Calculated properties

r²SCAN gives Cl substituting for O (1-fold site) in BaSrS2O8 (P-3m1) (1 in 24) a unit cell dimension a of 5.453 angstrom, a cell parameter along the c axis of 8.096 angstrom, a mean distance between the dopant and the closest atom of 2.665 angstrom and a volume change per atom of 2.365 %.
HISS gives Cd3Zn2Te5 (I-4m2, no. 119) a CBM effective mass of 0.12 m0.
HSE06 predicts that the (110) surface of In4PAs3 (Pmn21) (8.3 Å film) has a ⟨d_NN⟩ of 2.596 angstrom, a z_max − z_min of the slab's atomic positions of 7.006 angstrom and a shortest interatomic distance of 2.496 angstrom.
r2SCAN+rVV10 gives Au replacing Te (3-fold site) in rhombohedral arsenic(III) telluride (site fraction 1/21) a unit cell dimension a of 4.072 angstrom, a cell parameter along the c axis of 28.84 angstrom, an average nearest-neighbor distance at the 3-coordinate dopant site of 2.687 angstrom and a volume change per atom of -2.292 %.
PBEsol gives a neutral antimony-on-vanadium antisite (Sb_{V}) in VSbO5 (C2/c, no. 15) (28-atom cell, μ_i = μ_i(pure element)) a formation enthalpy of 4.73 eV.
HISS gives Ti2V10CrMo3 (Pmmm) a volume of 13.7 Å³/atom.
PBEsol predicts that calcium on the yttrium site (CaY) (site 2 of 3) in Mg4Y5Zn (P4/mmm, no. 123) (5% Ca-doped) has an electronic density of states near the Fermi level (within about 0.4 eV) of 1.006 states/eV per atom.
rSCAN gives Mg3RuPd2In2Ge (Amm2, no. 38) a calculated VBM–CBM gap of 0.00 eV.
LDA gives Ti2Ru3Al (P4/mmm, no. 123) an electronic density of states near the Fermi level (within about 0.2 eV) of 0.411 states/eV per atom.
MACE-MPA-0+D3(BJ) (machine-learned potential) predicts that Ba2Sr2HfSnS8 (Pm, no. 6) (remark: doubtful: the cell and its end members may not have kept one structure) has an energy relative to the composition-weighted average of BaSrSnS4 and BaSrHfS4 in their P21/m forms of 2.361 meV atom⁻¹.
WC gives rhodium on the indium site (RhIn) in orthorhombic InS (6.25% Rh-doped) a calculated maximum bandgap in the neighbourhood of the Fermi energy of 0.219 eV and a calculated ε(lowest unoccupied) − ε(highest occupied) of 0.219 eV. Measurements on undoped InS (orthorhombic, Pnnm) find a band gap of 1.9 eV.
r²SCAN predicts that a sheet of PtPd2Te3Se3 (remark: doubtful) has an ionisation energy of 4.87 eV.